DFT results

| Formula | Symmetry | Theory | Plasma frequency [eV] | Rms Fermi velocity [×10⁵ m/s] | Resistivity times mean free path [×10⁻¹⁶ Ω m²] | Lowest plasma frequency [eV] | Highest plasma frequency [eV] | Resistivity times mean free path along best axis [×10⁻¹⁶ Ω m²] |
|---|---|---|---|---|---|---|---|---|
| LaIr3Si2 | No. 191 | DFT-r2SCAN | 5.43 | 8.15 | 14.7 | 3.31 | 8.15 | 7.27 |
| Rh2PtZn | No. 119 | DFT-r2SCAN | 3.41 | 2.78 | 14.5 | 2.78 | 3.69 | 12.4 |
| Ca3Pt2As3 | No. 63 | DFT-r2SCAN | 2.45 | 4.63 | 40.9 | 1.06 | 3.64 | 21.4 |
| YFe5Al7 | No. 44 | DFT-r2SCAN | 3.05 | 3.66 | 22.0 | 2.31 | 3.75 | 15.9 |
| Sc8PTe3Se3 | R-3m | DFT-r2SCAN | 2.21 | 3.30 | 36.0 | 1.49 | 2.49 | 28.2 |